crystal & case & theory & remark & mixing enthalpy ΔH$_{mix}$ with respect to Sn$_3$S$_2$Se$_4$ and Ge$_3$S$_2$Se$_4$ in the same 2D structure [meV per atom] \\
\hline
GeS$_2$Se$_4$Sn$_2$ & sheet & DFT-LDA & doubtful: it includes the strain energy of another functional's geometry & 13.18 \\